First-principles data

According to HSE06 hybrid DFT, a (100)-oriented tetragonal Mn₂Zr₂CGe₂ surface (I4/mmm, #139) (7.6 Å thick layer) has a work function of 3.98 eV. According to DFT (PBEsol), rock-salt ErS (remark: not the ground state; doubtful: the cells may be in different spin or electronic states, so their differences needn't come from the stated change) has a density of states within about 0.2 eV of the Fermi energy of 3.705 states/eV per atom. At the HISS level, the point defect Zr_Sn⁰ in cubic Zr₆RhSn (Pm3̄, #200) (supercell of 32 atoms) shows a density of states within about 0.4 eV of the Fermi energy of 0.912 states/eV per atom. At the DFT (PBEsol) level, a thin (100)-oriented layer of TiRhSi (t ≈ 12 Å, outermost Ti atoms replaced with Hf) shows a work function of 3.28 eV. According to DFT (PBEsol), the point defect Li_Pd (next to 3 La and 6 Zn) in monoclinic La₃Pd₄Zn₄ (C2/m, #12) (1-in-12 replacement) has a substitution energy E_sub of 1.45 eV. At the HSE06 hybrid DFT level, the point defect Ru_Cr in rock-salt CrN (Fm3̄m, #225) (1-in-16 replacement) (remark: not the ground state) shows a net spin magnetisation per cell of 44 Bohr magnetons and a largest single-site spin moment (m_max) of 2.869 Bohr magnetons. In the lab, undoped AgAlO2 (orthorhombic β, Pna21) shows a band gap of 2.95 eV. According to HSE06 hybrid DFT, the point defect Hf_Al in orthorhombic AgAlO₂ (1-in-8 replacement) has a calculated largest Eg near the Fermi energy of 2.062 eV and a calculated occupied-unoccupied gap of 0.000 eV. According to TM, the (100) surface of CaO2 (Pna21) (3.5 Å film) (remark: doubtful: it includes the strain energy of another functional's geometry) has an E_surf of 1.06 J/m^2. In the lab, AgInS2 (chalcopyrite, I-42d) shows a density of 5 g/cm³ (X-ray). According to r2SCAN meta-GGA, AgInS2 (Pmn21) has a lattice parameter a of 4.139 Å, a lattice parameter b of 8.315 Å, a cell length c of 5.802 Å, a ρ of 4.771 g/cm^3, a nearest-neighbor distance averaged over all atoms of 2.450 Å and a minimum interatomic distance of 2.377 Å. According to HSEsol, a (101)-oriented tetragonal Pd₅AgZn₄ surface (P4/mmm, #123) (11.4 Å thick layer) has a calculated bandgap of 0.00 eV. At the DFT (PBEsol) level, the point defect Zn_Ga in cubic Rh₇Ga (Fm3̄m, #225) (1-in-4 replacement) shows a substitution energy E_sub of 0.71 eV. At the HSE03 level, the (110) surface of ScAgZn2 (F-43m) (4.5 Å film) (remark: doubtful: it includes the strain energy of another functional's geometry) shows an E_surf of 1.03 J/m^2.